Simulation summary

LDA on r2SCAN+rVV10 geometries gives a Pca2_1 ZrO<sub>2</sub> (001) slab in vacuum (6 cation layers) (polar axis along c, 1×2 supercell (53 Å²) with 2 OH⁻ adsorbed on the positive surface and 2 H⁺ on the negative surface, 1 Sr substituting for Zr and 1 oxygen vacancy, dopants in the outermost cation layer of the negative polar surface) (remark: the same calculation in r2SCAN+rVV10 missed its lab check) a segregation energy from the film's middle (negative if favorable) of -1.571 eV per Sr.